Calculated properties

crystal; symmetry; system; functional; remark; result
Mg2CuTeO6; P1; neutral vacant O site (Va(O)) (site 1 of 6), 30-atom cell; PBEsol0; -; "theoretical energy of the lowest unoccupied state relative to the highest occupied state 2.991 eV; total spin magnetic moment of the cell 3 Bohr magnetons; largest on-site spin moment 0.773 Bohr magnetons"
SrAgZn2In; Imm2; -; HSE06; doubtful: it includes the strain energy of another functional's geometry; E_form -0.23 eV/atom
Zr5NbC5; C2/m; (100) surface, 9.8 Å film; SevenNet-0 (machine-learned potential); -; surface energy γ 3.02 J/m2
Zr5TiN6; P-3m1; neutral Ti antisite on the Zr site (Ti(Zr)) (site 1 of 3), 36-atom cell; r2SCAN; -; "average outward relaxation of the first-neighbor shell around the defect -0.054 angstrom; greatest distance moved by any host atom 0.093 angstrom"
Zr2ZnAl; I4/mmm; -; PBEsol; -; average DOS within approximately ±0.4 eV of the Fermi level 0.733 states/eV per atom
NaCaYF6; P3; neutral F interstitial (F(i)), 27-atom cell; PBEsol+SOC; -; "total spin magnetic moment of the cell 1 Bohr magnetons; largest on-site spin moment 0.550 Bohr magnetons; highest atom-resolved orbital moment m_L in absolute value 0.010 Bohr magnetons"
LaInAl; P-6m2; neutral Al vacancy, 36-atom cell, from the pure elements; r2SCAN; doubtful: it includes the strain energy of another functional's geometry; energy of formation 1.04 eV
Ta7Mo; P4/mmm; Hf at the Mo position (Hf(Mo)), 1 in 4; HSE06; -; average DOS within approximately ±0.4 eV of the Fermi level 0.986 states/eV per atom
MgCd2Zn3S6; P31m; -; HSE06; -; theoretical minimum direct band gap 2.940 eV
GaAlBP3; Imm2; -; PBEsol; doubtful: it relaxed to a cell whose proportions differ from the given one's by over 8%; average volume per atom 17.1 Å³ per atom
La2AuGe; P4/mmm; (110) surface, 5.1 Å film; r2SCAN+SOC; doubtful: it includes the strain energy of another functional's geometry; surface energy γ 0.75 J/m2
WSi5C6; Pmm2; -; r2SCAN+SOC; -; average DOS within approximately ±0.4 eV of the Fermi level 0.179 states/eV per atom